Simulation summary

Crystal & System & Theory & Remark & Energy of the atom in the fourth layer between the dimer rows relative to the ninth layer [eV] \\
\hline
clean Ge(001)-(2×1) & neutral S atom on Ge's site, A = 1.28 nm² per surface cell & RPBE//r2SCAN+rVV10 & r2SCAN+rVV10 missed its lab check; its electronic state is in doubt; may include the trapping of the dopant's carrier & -0.28 \\